Simulation summary

intermetallic V2Pt3Zn [P4/mmm, No. 123], [001] axis strained uniaxially by -1.5% / HSE06 / lowest q = 0 optical phonon frequency ν_opt (minus sign if imaginary): 71.49 1/cm
Mg2Pd3Sb (magnesium palladium antimonide) [P-3m1, No. 164] / LDA / average volume per atom: 16.0 A^3/atom